Calculated properties

DFT-r2SCAN gives a Ga atom (bonded to 4 O; 3.24 Å from the defect) at interstitial H (charge -1; as H on metal; nearest metals Ga at 1.6 Å, Zn at 2.9 Å, Zn at 3.1 Å, Ga at 3.2 Å and Zn at 3.4 Å) in amorphous Ga-Zn oxide (Ga:Zn = 1:2) (remark: not checked against measurements; a learned potential made the glass; usually not the lowest form at this charge; without the cell's charged background, about 0.2 eV higher per unit of positive charge; with the core hole its sign may differ) a ΔEB(Ga 1s, initial state) with respect to the pristine-film Ga average of -0.09 eV and a defect-induced initial-state shift in the Ga 1s binding energy of the same atom of -0.11 eV.
HSE06 on r2SCAN geometries gives an O atom (bonded to 3 Ga; 3.99 Å from the defect) at interstitial H (charge -1; as a hydroxyl; nearest metals Ga at 2.2 Å, Ga at 2.2 Å, Zn at 2.4 Å, Ga at 2.9 Å and Ga at 3.1 Å) in non-crystalline Ga-Zn oxide of metal composition Ga:Zn = 2:1 (remark: such values missed their lab check; a learned potential made the glass; metals trap two of the electrons) a ¹⁷O C_Q of 6.27 MHz.
r2SCAN molecular dynamics gives the recoil ejection of F from the surface of amorphous HfO₂ slab, bare before O was replaced by 2 F at 0.8 per nm² (F recoil perpendicular to and away from the surface, site 0.57 Å below the outermost atom, 2 F–Hf surface bonds, cell area 1.19 nm², 0 K) (remark: not checked against measurements; the fragment may still share charge with the slab where its flight was stopped; a learned potential made the glass; from the kinematics of one elastic head-on hit from behind, so not a sputtering threshold) a minimum incident He ion energy to reach the recoil threshold of 15.8 eV, a minimum incident Ne ion energy to reach the recoil threshold of 9.09 eV, a minimum incident Ar ion energy to reach the recoil threshold of 10.4 eV, a minimum incident Kr ion energy to reach the recoil threshold of 15.1 eV, a minimum incident Xe ion energy to reach the recoil threshold of 20.6 eV and an electron energy Ee required to produce the threshold recoil in a head-on elastic collision of 73.4 keV.
DD-PBE0 on HSE06 geometries gives N on O's site next to a vacancy of Y in cubic Y2O3 (Ia-3) (charge -1, spin 1/2, on the Y site with 6 O at a mean 2.28 Å, about C1 symmetry, nucleus: Y with 5 O at 2.14 to 2.29 Å, 3.48 Å from the atom with the most spin) (remark: this charge is never the stable one; the isotropic part lacks core polarization) a ⁸⁹Y isotropic hyperfine coupling constant of -0.30 MHz and a ⁸⁹Y dipolar hyperfine coupling constant T (A∥ = A_iso + 2T) of -0.30 MHz.
r2SCAN ΔSCF on r2SCAN+rVV10 geometries predicts that an F atom (bonded to Mo, and to Zn of the surface; one of 3 alike) of intact adsorbed MoF6 on bare w-ZnO(101̄0) (θ = 0.75 nm⁻²) (remark: not checked against measurements; at best metastable, as a reacted form is lower; a bond of the surface opens) has a ΔBE(F 1s) vs. F bonded to Mo in MoF₆(g) of -3.39 eV, an initial-state contribution to the fluorine 1s chemical shift from fluorine bonded to molybdenum in MoF₆ vapour of -2.03 eV and a F 1s BE shift due to final-state effects, referenced to F bound to Mo in MoF₆ vapor of -1.36 eV.
PBE0-D3(BJ)/SMD//B3LYP-D4 gives the reaction HBr + Zn(OH)(SeH)(H₂O)₂ → ZnBr(OH)(H₂O)₂ + SeH₂ in aqueous solution (undissociated solutes at 1 mol L⁻¹ in pure water, no explicit solvent molecules) (remark: checked against only a few measurements) a Gibbs free energy of reaction at 25 °C of -53.9 kJ/mol.
HISS gives fluorine substituting for oxygen in amorphous InGaZnO₄ with a low density of 4.75 g/cm³ (remark: a learned potential made the glass; not checked against measurements; a lower hop is often missed; one hop doesn't show how mobile it is) a standard deviation over sites of the lowest single-hop barrier for F migration, charge +1 of 0.50 eV.
HSE06 ΔSCF predicts that an Al atom (bonded to 3 O at 1.68 to 1.74 Å and 1 S at 2.21 Å; bonded to the added S; 2.2 Å into the amorphous Al2O3 from the interface) at an O vacancy with added S (charge 0; 0.3 Å into the amorphous Al2O3 from the interface) in a stack of amorphous Al₂O₃/amorphous InGaZnO₄ heterostructure (remark: atoms' shifts narrowly missed their lab check; one small model of the interface; includes a wider rearrangement of the stack; the frozen core made Al's shifts 12% off in test molecules) has a core-level shift (CLS) of Al 2p from its mean binding energy inside the pristine (defect-free) amorphous Al₂O₃ of -0.27 eV.
DFT-r2SCAN predicts that a Zn atom (neighbours O at 1.98, 1.99, 2.06 and 2.08 Å; nearest metal Zn at 2.82 Å; 4.18 Å from the defect) at an O vacancy with one H 3.8 Å away (charge 0; as H on metal; the missing O was bonded to 2 In and 1 Zn; the metals nearest to the vacant site are Zn at 1.6 Å, Ga at 1.8 Å, Zn at 2.2 Å, Zn at 3.1 Å and In at 3.1 Å) in amorphous indium gallium zinc oxide with an atomic ratio of In:Ga:Zn = 2:1:2 (remark: not checked against measurements; a learned potential made the glass; the isotropic part lacks core polarization; this form is never the stable one in HSE06) has an isotropic ⁶⁷Zn hyperfine coupling constant of 25.7 MHz, a principal ⁶⁷Zn HFCC (smallest in magnitude) of 24.9 MHz, a zinc-67 principal hyperfine parameter A of intermediate magnitude of 25.1 MHz and a largest-magnitude principal value of the ⁶⁷Zn hyperfine tensor of 27.2 MHz.
r2SCAN+rVV10 gives an unsupported (1̄11) nanosheet comprising 6 cationic layers of m-Hf₀.₅Zr₀.₅O₂ (P21/c) (Hf and Zr in alternate planes, with 2 H2O taken up on each face, doped with 2 Gd for Hf and 1 O vacancy per 44 Å² cell, dopants in the outermost cation layer at the face with the higher vacuum level before doping) (remark: not checked against measurements) an effective coordination number averaged over Gd sites of 6.0, a mean distance from Gd to its bonded neighbours of 2.290 Å, a mean Gd Bader charge of 2.11 e, a min. Gd–Gd pair distance of 3.61 Å, a minimum distance between Gd and the oxygen vacancy of 3.76 Å and a change in bond vectors far from the dopant atoms (mean) of 0.01 Å.
RPBE ΔSCF on r2SCAN+rVV10 geometries gives a C atom (bonded to H and 2 C; one of 2 alike) of adsorbed MgCp2 (with a ligand detached from its metal) on clean NiSi(010) surface (indexed in Pnma with b as the shortest axis) (θ = 0.89 nm⁻²) (remark: not checked against measurements; the thin slab distorts; the surface is metastable, as it has a lower form; partly dissociated, with a bond stretched by over 18%; at best metastable, as a reacted form is lower) a core-level C 1s binding-energy shift (relative to C bonded to H, 2 C and Mg in gaseous MgCp2, after adding the adsorbate-free surface's work function) of -1.02 eV.
ωB97M-V/SMD//B3LYP-D4 predicts that the first transition state in the aqueous cleavage of the Si-O bond of Si(CH3)(OH)2-OSiH3 (a cluster model of a low-k organosilicate) by water (4 further explicit waters, in pure water, associative path; at this point: Si-O forms and 2 H transfers) has a Si(central)–O(leaving) Wiberg index of 0.53, a q_IAO(central Si) of 1.77 e, an intrinsic atomic orbital (IAO) charge of the departing oxygen of -1.05 e and a WBI of the forming Si–O bond of 0.49.
DFT-r2SCAN predicts that an added Ni atom in a-La₂O₃ (net charge +1, mean of per-cell minimum-energy sites) (remark: a learned potential made the glass) has a net Bader charge of Ni of 0.56 e and a total spin moment M_tot of 1 μ_B.
HSE06-D3(BJ)//r2SCAN+rVV10 gives the etch step (*NH)(*O)SiF2 + HF(g) + H2O(g) → (*NH)SiF3 + *OH + H2O(g) (HF breaking the Si-O back bond, with H2O as the proton's relay; once the site has reacted with 1 HF) on amorphous Si₂N₂O with NH₂, OH and NH surface densities of 1.7, 3.4 and 3.4 nm⁻², respectively (the Si atom with initial neighbours F 1.58 Å, F 1.60 Å, O 1.62 Å, N 1.68 Å, cleaving its 1.62 Å bond, 1.18 nm² slab cell) (remark: r2SCAN+rVV10 missed its lab check on barriers; a higher saddle may lie on the way; a lower path may exist; its edge-sharing tetrahedra may be unusually reactive; one patch of a glass that a learned potential made; one site of one small amorphous model; the saddle covers only a later part of the step; the saddle covers only part of the step; the surface is metastable, as it has a lower form) an activation energy of the reverse reaction starting from the adsorbed products of 2.26 eV.
HSE06 ΔSCF on r2SCAN geometries gives interstitial Te in zinc-blende CdTe (F-43m) (charge 0, atom: Cd with 5 Te at 2.80 to 3.56 Å, 2.9 Å from the defect) (remark: such values missed their lab check, which had only other elements) a binding-energy shift of the Cd 3d photoemission peak from its position in the defect-free material of -0.09 eV.
r2SCAN+rVV10//rev-vdW-DF2 gives the elementary step CH₃CH₂OH* → CH₂CH₂OH* + H* on C₆H₆-covered Mo(110) with 1.7 preadsorbed C₆H₆ per nm² (in-plane cell area 1.75 nm²) (remark: not checked against measurements) a reaction energy for separately adsorbed reactants and products of -0.59 eV.